We ran optB86b-vdW on r2SCAN geometries on dissolved In in RhSi (Pnma) (rich limits set by the pure elements or spontaneous vacancies, ignoring other compounds) (remark: not checked against measurements) and found that its equilibrium activation energy of diffusion as an interstitial, from its most stable site (Rh-rich) is 5.41 eV and its equilibrium activation energy of diffusion as an interstitial, from its most stable site (Si-rich) is 4.37 eV. When Ir impurity in hafnium nitride (HfN) (#225) (chemical-potential range limited by precipitation of the pure elements or by vacancies forming spontaneously, without other compounds as competing phases) is calculated with r2SCAN (remark: not checked against measurements), the equilibrium activation energy of diffusion as an interstitial, from its most stable site (Hf-rich) is 7.21 eV and the equilibrium activation energy of diffusion as an interstitial, from its most stable site (N-rich) is 7.07 eV. We ran r2SCAN on dissolved Rh in NbN (P-6m2) (rich limits set by the pure elements or spontaneous vacancies, ignoring other compounds) (remark: not checked against measurements) and found that its equilibrium activation energy of diffusion as an interstitial, from its most stable site (Nb-rich) is 8.34 eV and its equilibrium activation energy of diffusion as an interstitial, from its most stable site (N-rich) is 11.00 eV. When Ir impurity in hafnium carbide (HfC) (#225) (chemical-potential range limited by precipitation of the pure elements or by vacancies forming spontaneously, without other compounds as competing phases) is calculated with RPBE on r2SCAN geometries (remark: not checked against measurements), the equilibrium activation energy of diffusion as an interstitial, from its most stable site (Hf-rich) is 5.90 eV and the equilibrium activation energy of diffusion as an interstitial, from its most stable site (C-rich) is 7.02 eV. When Si impurity in tungsten (W) (#223) is calculated with PBEsol on r2SCAN geometries (remark: the same calculation in r2SCAN missed its lab check), the equilibrium activation energy of diffusion as an interstitial, from its most stable site is 5.32 eV. When Cr impurity in tungsten mononitride (WN) (#221) (chemical-potential range limited by precipitation of the pure elements or by vacancies forming spontaneously, without other compounds as competing phases) is calculated with r2SCAN (remark: not checked against measurements), the equilibrium activation energy of diffusion as an interstitial, from its most stable site (W-rich) is 6.16 eV and the equilibrium activation energy of diffusion as an interstitial, from its most stable site (N-rich) is 6.16 eV. When Re impurity in niobium disilicide (NbSi₂) (#180) (chemical-potential range limited by precipitation of the pure elements or by vacancies forming spontaneously, without other compounds as competing phases) is calculated with RPBE on r2SCAN geometries (remark: not checked against measurements), the equilibrium activation energy of diffusion as an interstitial, from its most stable site (Nb-rich) is 4.23 eV and the equilibrium activation energy of diffusion as an interstitial, from its most stable site (Si-rich) is 5.81 eV. We ran optB86b-vdW on r2SCAN geometries on dissolved Zn in Mo3Si (Pm-3n) (rich limits set by the pure elements or spontaneous vacancies, ignoring other compounds) (remark: not checked against measurements) and found that its equilibrium activation energy of diffusion as an interstitial, from its most stable site (Mo-rich) is 7.01 eV and its equilibrium activation energy of diffusion as an interstitial, from its most stable site (Si-rich) is 5.79 eV. When dissolved In in MoC (P-6m2) (rich limits set by the pure elements or spontaneous vacancies, ignoring other compounds) is calculated with RPBE on r2SCAN geometries (remark: not checked against measurements), the equilibrium activation energy of diffusion as an interstitial, from its most stable site (Mo-rich) is 8.85 eV and the equilibrium activation energy of diffusion as an interstitial, from its most stable site (C-rich) is 9.22 eV. When dissolved Re in WC (P-6m2) (rich limits set by the pure elements or spontaneous vacancies, ignoring other compounds) is calculated with RPBE on r2SCAN geometries (remark: not checked against measurements), the equilibrium activation energy of diffusion as an interstitial, from its most stable site (W-rich) is 12.78 eV and the equilibrium activation energy of diffusion as an interstitial, from its most stable site (C-rich) is 13.19 eV. We ran optB86b-vdW on r2SCAN geometries on Ge impurity in titanium monosilicide (TiSi) (#62) (chemical-potential range limited by precipitation of the pure elements or by vacancies forming spontaneously, without other compounds as competing phases) (remark: not checked against measurements) and found that its equilibrium activation energy of diffusion as an interstitial, from its most stable site (Ti-rich) is 7.10 eV and its equilibrium activation energy of diffusion as an interstitial, from its most stable site (Si-rich) is 5.56 eV. We ran PBEsol on r2SCAN geometries on Re impurity in tantalum nitride (TaN) (#187) (chemical-potential range limited by precipitation of the pure elements or by vacancies forming spontaneously, without other compounds as competing phases) (remark: not checked against measurements) and found that its equilibrium activation energy of diffusion as an interstitial, from its most stable site (Ta-rich) is 11.92 eV and its equilibrium activation energy of diffusion as an interstitial, from its most stable site (N-rich) is 14.59 eV. We ran optB86b-vdW on r2SCAN geometries on Be impurity in diniobium nitride (Nb₂N) (#162) (chemical-potential range limited by precipitation of the pure elements or by vacancies forming spontaneously, without other compounds as competing phases) (remark: not checked against measurements) and found that its equilibrium activation energy of diffusion as an interstitial, from its most stable site (Nb-rich) is 2.92 eV and its equilibrium activation energy of diffusion as an interstitial, from its most stable site (N-rich) is 3.14 eV. When Co impurity in titanium disilicide (TiSi₂) (#63) (chemical-potential range limited by precipitation of the pure elements or by vacancies forming spontaneously, without other compounds as competing phases) is calculated with RPBE on r2SCAN geometries (remark: not checked against measurements), the equilibrium activation energy of diffusion as an interstitial, from its most stable site (Ti-rich) is 4.06 eV and the equilibrium activation energy of diffusion as an interstitial, from its most stable site (Si-rich) is 3.49 eV. When Zn impurity in molybdenum phosphide (MoP) (#187) (chemical-potential range limited by precipitation of the pure elements or by vacancies forming spontaneously, without other compounds as competing phases) is calculated with PBEsol on r2SCAN geometries (remark: not checked against measurements), the equilibrium activation energy of diffusion as an interstitial, from its most stable site (Mo-rich) is 5.38 eV and the equilibrium activation energy of diffusion as an interstitial, from its most stable site (P-rich) is 4.69 eV. We ran PBEsol on r2SCAN geometries on dissolved Ir in CoSi2 (Fm-3m) (rich limits set by the pure elements or spontaneous vacancies, ignoring other compounds) (remark: not checked against measurements) and found that its equilibrium activation energy of diffusion as an interstitial, from its most stable site (Co-rich) is 2.99 eV and its equilibrium activation energy of diffusion as an interstitial, from its most stable site (Si-rich) is 3.76 eV.